A 2D slab of Cd2AsCl was studied in hybrid DFT (HSE06) (remark: doubtful), where its ionization potential equals 5.00 eV.
Within DFT (LDA), a sheet of In2TeSe (remark: doubtful) is found to have an ionization potential of 5.60 eV.
A sheet of SnSe2 (+0.5% biaxial strain in its plane) was studied in HSE06@PBE, where its ionization potential equals 6.55 eV.
A 2D slab of Zr4S5Se3 was studied in HSE06@PBE, where its ionization potential equals 6.38 eV.
A 2D slab of SnNBr was studied in DFT (r2SCAN), where its ionization potential equals 6.58 eV.
Within revPBE, a 2D slab of Bi2ZnTe4 is found to have an ionization potential of 5.04 eV.
A 2D slab of WMo3S8 was studied in DFT (PBE), where its ionization potential equals 5.87 eV.
A 2D slab of In2SeS was studied in PBE+D3 (remark: doubtful), where its ionization potential equals 6.26 eV.
Within HSE06@PBE, a 2D slab of Sb2SeTe2 (+0.8% in-plane biaxial strain) (remark: doubtful) is found to have an ionization potential of 5.08 eV.
Within DFT (PBEsol), a 2D slab of stannic sulfide (SnS2) is found to have an ionization potential of 6.74 eV.
A 2D slab of SnZrS4 was studied in DFT (LDA), where its ionization potential equals 6.63 eV.
A 2D slab of WSSe (+1% in-plane biaxial strain) was studied in DFT (PBE) (remark: doubtful), where its ionization potential equals 5.06 eV.
A 2D slab of nickel(IV) oxide (NiO2) was studied in PW91, where its ionization potential equals 8.21 eV.
A sheet of In4Se3S (+1.6% biaxial strain in its plane) was studied in DFT (r2SCAN) (remark: doubtful), where its ionization potential equals 6.18 eV.
Within r²SCAN+D3(BJ), a 2D slab of BiSbSeTe2 (+2% in-plane biaxial strain) (remark: doubtful) is found to have an ionization potential of 5.40 eV.
Within DFT (PBEsol), a sheet of BiSbSe3 is found to have an ionization potential of 5.61 eV.